With HSE06-D3(BJ)//r2SCAN+rVV10, we obtain for the reaction Ni(OH)* + Cl* → Ni vacancy + NiCl(OH)(g) at a top Ni atom (originally bonded to 5 Cl) on NiCl<sub>2</sub> (10-14) surface (surface area of 1.44 nm² per cell) (remark: not checked against measurements) a desorption energy of the etch product of 3.74 eV.
With HSE06-D3(BJ)//r2SCAN+rVV10, we obtain for the reaction Cu(TMEDA)* + I* → Cu vacancy + CuI(TMEDA)(g) (TMEDA = tetramethylethylenediamine) at a top Cu atom (originally bonded to 3 I) on CuI(110) (1.52 nm² cell) (remark: not checked against measurements; includes a rearrangement of the surface; the vacancy's form may be peculiar to r2SCAN+rVV10) a desorption energy of the etch product of 3.46 eV.
Calculations on the reaction Zr(CH3)* + 3 F* → Zr vacancy + ZrF3(CH3)(g) at a top Zr atom (originally bonded to 6 F) on amorphous ZrF4 (1.39 nm² cell) with RPBE//r2SCAN+rVV10 (remark: not checked against measurements; one site of one small amorphous model) yield a desorption energy of the etch product of 1.31 eV.
Calculations on the reaction Zr(HCOO)2* + 2 F* → Zr vacancy + ZrF2(HCOO)2(g) at a top Zr atom (originally bonded to 6 F) on β-ZrF4(100) (1.54 nm² cell) with HSE06-D3(BJ)//r2SCAN+rVV10 (remark: not checked against measurements) yield a desorption energy of the etch product of 4.01 eV.
With RPBE//r2SCAN+rVV10, we obtain for the reaction Sn(Me2amd)* + 3 F* → Sn vacancy + SnF3(Me2amd)(g) (Me2amd = N,N'-dimethylacetamidinate) at a top Sn atom (originally bonded to 6 F) on SnF<sub>4</sub> (001) surface (surface area of 1.65 nm² per cell) (remark: not checked against measurements) a desorption energy of the etch product of 0.92 eV.
With HSE06-D3(BJ)//r2SCAN+rVV10, we obtain for the reaction GaCl3(PMe3)* + 3 H* (on O) → Ga vacancy holding 3 H + GaCl3(PMe3)(g) at a top Ga atom (originally bonded to 3 O) on adsorbate-free β-Ga<sub>2</sub>O<sub>3</sub>(010) (surface area of 1.37 nm² per cell) (remark: not checked against measurements; a state may be metastable; the surface is metastable, as it has a lower form) a desorption energy of the etch product of 3.24 eV.
With rev-vdW-DF2//r2SCAN+rVV10, we obtain for the reaction In* + 3 F* → In vacancy + InF3(g) at a top In atom (originally bonded to 6 F) on InF<sub>3</sub> (01-12) surface (surface area of 1.17 nm² per cell) (remark: not checked against measurements) a desorption energy of the etch product of 4.30 eV.
Calculations on the reaction Cu(acac)2* → Cu vacancy + Cu(acac)2(g) at a top Cu atom (originally bonded to 4 Cl) on CuCl<sub>2</sub> (001) surface (surface area of 1.67 nm² per cell) with r2SCAN+rVV10 (remark: not checked against measurements; a lower magnetic state may exist; a state is an ion pair, not a neutral adsorbed molecule; a state may be metastable; an electron also moves, which the equation doesn't show; its electronic state is in doubt) yield a desorption energy of the etch product of 1.56 eV.